Computed values

C21H36O8 [P1]; r2SCAN+rVV10; electron effective mass: 9.50 m0
RbBiSeS [R3m]; r2SCAN+rVV10 shifted to the HSE06 gap; n(0): 2.83; high-frequency dielectric constant: 8.00; index of refraction n for 589 nm light: 3.24; Δn (long-wavelength limit): 0.240; optical birefringence at 589 nm: 0.409; direct absorption onset at α = 1 μm⁻¹: 2.48 eV
Tl2Cu2S3 [Pnma]; r²SCAN; electron effective mass along [010]: 0.44 m0; effective mass of electrons along the crystallographic a axis: 0.64 m0; effective electron mass in the c direction: 0.68 m0
HfNbFe2 [Fm-3m]; r²SCAN; absorption cross section per unit volume of a small sphere in water from 400 to 700 nm: 11 μm²/μm³; absorption cross section per unit volume of a small sphere in water from 700 to 1350 nm: 4.4 μm²/μm³
LiTl3S2 [C2/m]; r2SCAN+rVV10 shifted to the HSE06 gap; calculated offset of the absorption onset above the band gap: 0.52 eV; direct absorption onset at α = 10 μm⁻¹: 2.37 eV; 589 nm absorption coefficient due to k-conserving transitions: 5.1 per μm; η_max of an ideal 0.5 μm thick solar cell (direct transitions only): 15.1 %
SrCoAl6 [P4/mmm]; r²SCAN; Sr-site Vzz: 4.93 ×10²¹ V/m²; quadrupole asymmetry parameter for strontium: 0.00; magnitude of the Sr quadrupole coupling constant: 36.4 MHz; Sr NQR frequency ν_NQR (highest line): 6.06 MHz; Co-site Vzz: 0.60 ×10²¹ V/m²; quadrupole asymmetry parameter for cobalt: 0.00
K4MnMo4O15 [P-3]; r2SCAN+U; largest local spin moment inside an integration sphere: 4.19 Bohr magnetons
FeCu2Al7 [P4/mnc]; r²SCAN; plasma frequency: 3.16 eV; root-mean-square Fermi velocity: 4.77 ×10⁵ m/s; ρ0 × λ: 25.4 ×10⁻¹⁶ Ω m²; ħω_p,min: 2.73 eV; largest principal value of ωp: 3.35 eV; ρ × λ (best axis): 22.6 ×10⁻¹⁶ Ω m²
Ti6Co5Pt [Immm]; r²SCAN; d ln μ/d ln V of the magnetic moment μ: 1.79; bulk modulus (K): 169 GPa
YNiAu [C2/m]; r²SCAN; average Bader volume of Y: 15.1 Å3; average Bader volume of Ni: 16.4 Å3; average Bader volume of Au: 24.5 Å3
Tl5PuSe4 [C2/m]; r2SCAN+rVV10; electron effective mass along [010]: 0.25 m0; electron effective mass in a direction tilted 16 degrees from the perpendicular to the ab plane: 0.26 m0; electron m* at 16° relative to the a axis: 0.77 m0
La2ScPt4Zn3 [P-4m2]; r²SCAN; 5d orbital population per Pt atom (occupied states): 9.1; centroid of the occupied Pt 5d PDOS (EF = 0): -3.50 eV; 3d orbital population per Zn atom (occupied states): 9.9; centroid of the occupied Zn 3d PDOS (EF = 0): -7.39 eV